HISS gives Cd substituting for Cu (next to 6 Ag and 6 Cu) in Ag2Cu3 (P42/m) (1 in 18) a density of states within about 0.4 eV of the Fermi energy of 0.225 states/eV per atom.

rMS-RPBEl predicts that In at the Mg position in CaMg2Ir (#63) (1 of 16 replaced) has a density of states within about 0.4 eV of the Fermi energy of 0.444 states/eV per atom.